Calculated properties

| compound | system | theory | D(E) averaged from about 0.4 eV below to about 0.4 eV above EF [states/eV per atom] |
|---|---|---|---|
| infinite-layer SrCuO2 | Sr-site Cd (Cd_Sr), 1 in 8 | DFT-HSE06 | 0.144 |